Computed values

At the DD-PBE0 on HSE06 geometries level, Cu on Hf's site in HfZrO4 in Pc (polar orthorhombic phase, Hf and Zr in alternate (001) planes, charge -1, spin 1, about C1 symmetry, nucleus: Cu with 5 O at 1.93 to 2.09 Å, part of the defect and with the most spin) (remark: transition-metal guests' couplings missed their lab check; the orbital term is left out, and may be large) shows a dipolar ⁶³Cu hyperfine coupling A_dip (A∥ = A_iso + 2A_dip) of 20.6 MHz. At the HSE level, Cuᵢ in alpha-aluminum(III) oxide in R3̄c (charge +3, spin 1, about S6 symmetry, nucleus: Cu with 6 O at 1.92 Å, part of the defect and with the most spin) (remark: transition-metal guests' couplings missed their lab check; the orbital term is left out, and may be large) shows a dipolar ⁶³Cu hyperfine coupling A_dip (A∥ = A_iso + 2A_dip) of -8.47 MHz. According to PBEsol on HSE06 geometries, Cu_Ti in tetragonal strontium titanium trioxide in I4/mcm (charge -2, spin 1/2, about C1 symmetry, nucleus: Cu with 6 O at 1.98 to 2.11 Å, part of the defect and with the most spin) (remark: transition-metal guests' couplings missed their lab check; some of the distortion may be the host's own; the orbital term is left out, and may be large) has a dipolar ⁶³Cu hyperfine coupling A_dip (A∥ = A_iso + 2A_dip) of 226 MHz. According to PBEsol on HSE06 geometries, the Hᵢ–Cu_Zn center in zincite (zinc monoxide) (charge +1, spin 1/2, about Cs symmetry, nucleus: Cu with 3 O at 1.84 to 1.90 Å and 1 H at 1.99 Å, part of the defect and with the most spin) (remark: transition-metal guests' couplings missed their lab check; the orbital term is left out, and may be large) has a dipolar ⁶³Cu hyperfine coupling A_dip (A∥ = A_iso + 2A_dip) of -180 MHz. According to PBEsol on HSE06 geometries, Cu_C in cubic diamond (carbon) (charge -1, spin 1, about C2v symmetry, nucleus: Cu with 8 C at 1.76 to 2.49 Å, part of the defect and with the most spin) (remark: transition-metal guests' couplings missed their lab check; the orbital term is left out, and may be large) has a dipolar ⁶³Cu hyperfine coupling A_dip (A∥ = A_iso + 2A_dip) of -53.6 MHz. According to HSE, Cu_Si in low quartz (silicon(IV) oxide) (charge +1, spin 2, about C2 symmetry, nucleus: Cu with 4 O at 1.74 to 1.99 Å, part of the defect and with the most spin) (remark: transition-metal guests' couplings missed their lab check; a lower, rearranged state exists; the orbital term is left out, and may be large) has a dipolar ⁶³Cu hyperfine coupling A_dip (A∥ = A_iso + 2A_dip) of 76.5 MHz. According to r2SCAN on HSE06 geometries, Cu_Ti in rutile titanium(IV) oxide (charge -2, spin 1/2, about C2h symmetry, nucleus: Cu with 6 O at 1.97 to 2.10 Å, part of the defect and with the most spin) (remark: transition-metal guests' couplings missed their lab check; the orbital term is left out, and may be large) has a dipolar ⁶³Cu hyperfine coupling A_dip (A∥ = A_iso + 2A_dip) of 247 MHz. At the r2SCAN on HSE06 geometries level, Cu_Ga in monoclinic gallium sesquioxide (charge 0, spin 1, on the Ga site with 6 O at a mean 2.00 Å, about Cs symmetry, nucleus: Cu with 6 O at 1.94 to 2.05 Å, part of the defect and with the most spin) (remark: transition-metal guests' couplings missed their lab check; the orbital term is left out, and may be large) shows a dipolar ⁶³Cu hyperfine coupling A_dip (A∥ = A_iso + 2A_dip) of -12.1 MHz.